Calculated properties

amorphous InGaZnO4 of low density (5.53 g/cm³), Zn atom (neighbours O at 1.94, 1.99, 2.02 and 2.05 Å; nearest metal Ga at 3.07 Å; 3.26 Å from the defect) at an O vacancy (charge +1; the missing O was bonded to 2 In and 1 Ga; nearest metals In at 2.0 Å, Ga at 2.0 Å, In at 2.7 Å, Ga at 2.9 Å and Zn at 3.3 Å) by LAK on r²SCAN geometries (remark: not checked against measurements; a learned potential made the glass; the isotropic part lacks core polarization; this form is never the stable one in HSE06) → ⁶⁷Zn isotropic hf coupling -7.1 MHz, smallest-magnitude ⁶⁷Zn A-tensor principal component -6.7 MHz, zinc-67 principal hyperfine parameter A of intermediate magnitude -7.1 MHz, largest-magnitude principal value of the ⁶⁷Zn hyperfine tensor -7.5 MHz